Task: estimate the GGA-PBEsol result for Nb5 Ni2 (I4/mmm) (at 4 GPa).
Answer: volume per atom 15.3 A^3/atom

Task: estimate the GGA-PBEsol result for Ag1 Al1 S2 (P3m1) (+1% uniaxial strain along [11-20], other dimensions held).
Answer: energy relative to the unstrained structure 0.705 meV per atom and axial stress under uniaxial loading (tensile positive) 1.296 GPa

Task: estimate the GGA-PBEsol result for Hf5Cr (Cmmm).
Answer: density of states within about 0.2 eV of the Fermi energy 1.182 states/eV per atom

Task: estimate the SevenNet-l3i5 (machine-learned potential) result for Co1 Fe1 Pd2 (P3m1).
Answer: E_form 0.02 eV atom⁻¹

Task: estimate the PET-OMat-S (machine-learned potential) result for Ce1 Mg1 P2 Pt2 (P-3m1).
Answer: C44 19.16 GPa, ν (Hill average) 0.382, isotropic aggregate VP 3.861 km s⁻¹, aggregate shear-wave velocity VS 1.685 km s⁻¹ and elastic Debye temperature θD 215.3 K

Task: estimate the AM05 result for Ag1 Al2 Cu1 Hg4 (R-3m).
Answer: density of states within about 0.2 eV of the Fermi energy 0.290 states/eV per atom

Q: What does mBEEF give for C1 In1 N2 Ti4 (P-6m2)?
A: The volume per atom is 12.0 A^3/atom.

Q: What does r2SCAN meta-GGA give for Mo1 N2 Sc1 (R-3m)?
A: The cell parameter a is 3.076 Å, the c is 15.40 Å, the ρ_calc is 6.666 g/cc and the average nearest-neighbor distance is 2.189 Å.

Q: What does r2SCAN meta-GGA give for Ni5 Rh7 (Pmm2)?
A: The density of states within about 0.4 eV of the Fermi energy is 1.206 states/eV per atom, the spin polarisation of the electronic states near the Fermi level is -21.61 % and the highest spin magnetic moment among all atomic sites is 0.965 μ_B.

Task: estimate the HSE06 hybrid DFT result for Ti2CoNi (I4/mmm) (on the lattice of Ti2CoAl).
Answer: computed E_gap 0.00 eV

Q: What does GGA-PBEsol give for Cd2 Mg1 O5 Zn2 (Cm)?
A: The volume per atom is 13.3 A^3/atom.

Task: estimate the r2SCAN+D3(BJ) result for Al3 Ga1 Ge4 Se4 (C2/m).
Answer: E_form -0.54 eV atom⁻¹

Task: estimate the GGA-PBEsol result for Au2 Ta1 (P6/mmm).
Answer: volume per atom 17.0 A^3/atom

Q: What does r2SCAN meta-GGA give for Al2 B6 N5 P3 (P3m1) (-2% uniaxial strain along [1-100])?
A: The cell parameter a is 2.913 Å, the c is 19.74 Å, the ρ_calc is 3.183 g/cc, the average nearest-neighbor distance is 1.695 Å, the shortest B–neighbor distance in the first coordination shell is 1.557 Å and the longest B–neighbour distance in the first coordination sphere is 1.967 Å.

Q: What does DD-PBE0 give for C4H12Si (Pnma) (at 2 GPa)?
A: The computed minimum direct band gap is 9.643 eV.

Task: estimate the HSE06 hybrid DFT result for Ge6 Sn1 Te8 (R-3).
Answer: computed E_gap 0.24 eV

Task: estimate the r2SCANh result for Ga2 Mg1 N4 Sn1 (Fmm2).
Answer: onset of the high-absorption region (α ≥ 10/μm) 3.454 eV, optical reflectivity at a wavelength of 589 nm 17.38 %, index of refraction at 589 nm 2.430, extinction coefficient k at 589 nm 0.001, index of refraction at 193 nm 2.598 and extinction coefficient k at 193 nm 0.952

Task: estimate the MACE-MPA-0 (machine-learned potential) result for Cr8 Hf2 Ta1 Ti1 (P-4m2) (remark: without LO-TO splitting).
Answer: highest phonon wavenumber at q = 0 (without LO–TO splitting) 317 cm^-1

Task: estimate the r2SCAN meta-GGA result for Hg5 S3 Se2 (Cm) (+2.4% uniaxial strain along [010], other dimensions held).
Answer: energy relative to the unstrained structure 3.732 meV per atom and axial stress under uniaxial loading (tensile positive) 1.848 GPa

Q: What does r2SCAN meta-GGA give for As1 Co1 Ni1 (F-43m) (remark: doubtful: the cells may be in different spin or electronic states, so their differences needn't come from the stated change)?
A: The B0 is 183 GPa.

Task: estimate the rev-vdW-DF2 result for Ni1 P1 S3 (C2/m) (+3% uniaxial strain along [100]) (remark: doubtful: the gap is so narrow that the bands may be inverted).
Answer: CBM effective mass 1.25 m0

Task: estimate the WC result for RbBaRhF6 (F-43m).
Answer: volume per atom 15.5 A^3/atom

Q: What does HSE06 hybrid DFT give for Mn3 S1 Te2 (Imm2) (on the lattice of Zn3STe2)?
A: The highest spin magnetic moment among all atomic sites is 4.501 μ_B.

Task: estimate the PET-MAD-S 1.6 (machine-learned potential) result for In4 Se4 Sn1 (Pa-3).
Answer: volume per atom 29.9 A^3/atom

Task: estimate the PET-OMat-S (machine-learned potential) result for Co1 Cs2 F5 (P4/mmm).
Answer: B0 22 GPa

Task: estimate the WC result for K1 O3 Ta1 (Pm-3m) (+2% biaxial strain in the (110) plane) (remark: doubtful).
Answer: directional harmonic mean hole mass ⟨1/mh*⟩⁻¹ 1.490 m0

Task: estimate the GGA-PBEsol result for PdAuBi2 (P-3m1) (at 2 GPa).
Answer: C13 78.75 GPa, C33 172.9 GPa, C44 32.88 GPa, ν (Hill average) 0.390, isotropic aggregate VP 3.279 km s⁻¹ and aggregate shear-wave velocity VS 1.392 km s⁻¹

Task: estimate the BEEF-vdW result for Pt4NiAg (P4/mmm) (no spin).
Answer: density of states within about 0.4 eV of the Fermi energy 1.269 states/eV per atom

Q: What does MACE-MPA-0 (machine-learned potential) give for Ag1 Pt3 Si6 (R-3m)?
A: The G_VRH is 14.83 GPa, the Young's modulus (Voigt–Reuss–Hill average) is 42.64 GPa, the C11 is 134.6 GPa, the C12 is 104.5 GPa, the C13 is 88.52 GPa and the C33 is 196.3 GPa.

Task: estimate the r2SCAN meta-GGA result for Ca2 O4 Sn1 Zn1 (P2/m) (at 16 GPa).
Answer: median energy of optical transitions 6.257 eV

Task: estimate the r2SCAN meta-GGA result for La1 Nd2 O1 Sn1 (P4/mmm) (+2% biaxial strain in the (001) plane) (remark: doubtful: the cells may be in different spin or electronic states, so their differences needn't come from the stated change).
Answer: density of states within about 0.2 eV of the Fermi energy 1.373 states/eV per atom, spin polarisation of the electronic states near the Fermi level 67.46 %, highest spin magnetic moment among all atomic sites 3.187 μ_B and energy relative to the unstrained structure 19.41 meV per atom

Q: What does PET-MAD-S 1.6 (machine-learned potential) give for Cu5 Pb1 (C2/m)?
A: The lowest q = 0 optical phonon frequency ν_opt (minus sign if imaginary) is 79.80 cm^-1.